crystal, case, method, remark, C_Q(¹⁷O) [MHz]
amorphous In-Ga-Zn-O (In:Ga:Zn = 1:1:2), "O atom (bonded to 3 Zn at 1.83 to 1.92 Å), melt-quench model no. 1, without defects", LAK on r2SCAN geometries, such values missed their lab check; a learned potential made the glass, 4.17